Simulation summary

[rev-vdW-DF2] ordered GaTe0.5Se0.5 (R3m, no. 160), biaxial ε∥ = -2.4%, (0001) plane (remark: without LO-TO splitting): highest zone-center phonon = 291 cm-1
[GGA-PBE] AlBSb2 (P-4m2, no. 115), +2.4% strain applied along the [110] axis (remark: without LO-TO splitting): highest zone-center phonon = 501 cm-1